When a P-on-Te substitution in Cd2STe (space group No. 115) (1 in 8) is calculated with PET-MAD-S 1.6 (machine-learned potential), the substitutional energy is 1.2 eV. When W substituting for Hf (next to 2 C and 4 N) in Hf3C2N (space group I4/mmm) (1 in 15) is calculated with revTPSS, the D(E) averaged from about 0.4 eV below to about 0.4 eV above EF is 0.195 states/eV per atom.